First-principles data

ZrHf3N4 [I4/mmm], on the lattice of ZrTi3N4
functional: PBEsol
resistivity from phonons at 300 K (in the basal plane): 6.567 μΩ cm
resistivity from phonons at 300 K (along c): 7.042 μΩ cm
electron-phonon coupling constant λ: 0.547
electrons' mean free path at 300 K: 9.629 nm

AgBa$_2$As [R$\bar{3}$m, No. 166]
functional: LDA
volume: 35.9 Å³ per atom

In$_2$Ti$_2$N [R$\bar{3}$m, No. 166]
functional: PBEsol+DMFT
largest lasting moment of a d shell in the paramagnet: 0.130 μB
largest instantaneous moment of a d shell: 1.570 μB
mass enhancement of the quasiparticles: 1.182

Nb$_3$W$_4$ [R$\bar{3}$m, No. 166]
functional: LDA
calculated band gap: 0.00 eV

Cu$_2$MgSrGe$_2$ [P$\bar{3}$m1, No. 164]
functional: SCAN
volume: 18.6 Å³ per atom

D022 Al$_3$Nb, -0.5% uniaxial strain parallel to [100]
functional: PBEsol
remark: without LO-TO splitting
top optical phonon: 362 cm⁻¹

Fe$_3$VZr$_2$ [R$\bar{3}$m, No. 166], under 4 GPa pressure
functional: LDA
remark: doubtful: the result may owe much to the strain of another method's geometry
net moment: 0.47 μB per atom

TaLuO$_4$ [Cmc2$_1$, No. 36]
functional: LDA
calculated band gap: 3.43 eV